First-principles data

antipolar orthorhombic (Pbca) Hf0.25Zr0.75O2 with Ca on 3.12% of the cation sites and compensating vacancies on 1.56% of the O sites, stress-free, one quasi-random Zr24Hf7CaO63 cell by r²SCAN+rVV10 → effective coordination number of Ca 6.0, mean bond length of Ca 2.304 Å, effective coordination number of Zr 6.7, mean bond length of Zr 2.144 Å, effective coordination number of Hf 6.9, mean bond length of Hf 2.136 Å